DFT results

Compound	Symmetry	Functional	Remark	Formation energy [eV/atom]	experiment
orthorhombic Ca$_{5}$Ga$_{2}$P$_{4}$	Cmce	r²SCAN	-	-0.98	-
rhombohedral AsSnPS$_{6}$	R3	PBEsol+D3(BJ)	doubtful: it includes the strain energy of another functional's geometry	-0.25	-
tetragonal CaNiSb$_{2}$	P4/nmm	rMS-RPBEl	doubtful: it includes the strain energy of another functional's geometry	-0.54	-
rhombohedral CsCuTlBi	R3m	GGA-PBEsol	-	-0.10	-
tetragonal ordered Ba$_{0.25}$Sr$_{0.5}$Ca$_{0.25}$MgCd$_{2}$Co	I4/mmm	MACE-MPA-0 (machine-learned potential)	-	0.02	-
monoclinic Ru$_{4}$NiGe$_{5}$	C2/m	r²SCAN	-	-0.10	-
Bi3S3O2	I4/mmm	rev-vdW-DF2	-	-0.88	-
rhombohedral Sb$_{2}$Te$_{3}$	R-3c	r²SCAN+rVV10	doubtful: it includes the strain energy of another functional's geometry	0.00	Sb2Te3 (rhombohedral, R-3m): formation enthalpy -56.5 kJ/mol (298 K)
monoclinic ordered Al$_{2.5}$Ga$_{0.5}$P$_{0.5}$Sb$_{1.5}$Bi	Cm	SevenNet-0 (machine-learned potential)	-	-0.13	-
cubic CdHfPd$_{2}$	Fm-3m	r²SCAN	-	-0.62	-
rhombohedral InB$_{6}$Sb$_{7}$	R3	revTPSS	doubtful: it includes the strain energy of another functional's geometry	0.43	-
orthorhombic Au$_{8}$In$_{2}$SnPbSb$_{4}$	Cmmm	SG4	-	-0.06	-
monoclinic CrAu$_{4}$	C2/m	MS0	doubtful: it includes the strain energy of another functional's geometry	-0.09	-
cubic ScO$_{2}$	Fm-3m	MACE-MPA-0 (machine-learned potential)	-	-2.73	-
tetragonal Li$_{2}$WS$_{4}$	I-42m	LDA	doubtful: it includes the strain energy of another functional's geometry	-0.88	-
tetragonal V$_{2}$Fe	I4/mmm	PET-OMat-S (machine-learned potential)	-	-0.15	-
orthorhombic K$_{2}$CdGeSe$_{3}$S	Cmm2	HSE	-	-0.91	-
hexagonal WTa$_{3}$S$_{8}$	P-6m2	LDA	doubtful: it includes the strain energy of another functional's geometry	-1.16	-
Ba2InSnAs	P21/m	PBEsol+D3(BJ)	doubtful: it includes the strain energy of another functional's geometry	-0.87	-
monoclinic KYSiSe$_{2}$S$_{2}$	P2$_{1}$	LDA	doubtful: it includes the strain energy of another functional's geometry	-1.38	-
VIrRhCo	Pmmm	HSE	-	-0.24	-
hexagonal TaCo$_{3}$	P6$_{3}$/mmc	LDA	doubtful: it includes the strain energy of another functional's geometry	-0.29	-
orthorhombic BaYCuS$_{3}$	Cmcm	r²SCAN	-	-2.01	-
BaPbF6	R-3	r²SCAN+D3(BJ)	-	-3.02	-
TiCu4Cd	F-43m	HSE	-	-0.01	-
VMn3	Pm-3m	r²SCAN	-	0.44	-
Au3BiSe4	I-42m	SCAN+rVV10	doubtful: it includes the strain energy of another functional's geometry	0.06	-
monoclinic LiS$_{8}$	Cm	HSE	doubtful: it includes the strain energy of another functional's geometry	0.02	-
trigonal Li$_{2}$SnF$_{6}$	P-31m	GGA-PBEsol	-	-2.77	-
orthorhombic La$_{2}$Al	Pnma	BLYP	doubtful: it includes the strain energy of another functional's geometry	-0.27	-
MgBe2S3	Cc	SCAN	doubtful: it includes the strain energy of another functional's geometry	-1.35	-
rhombohedral KRuO$_{3}$	R-3	optB86b-vdW	doubtful: it includes the strain energy of another functional's geometry	-1.42	-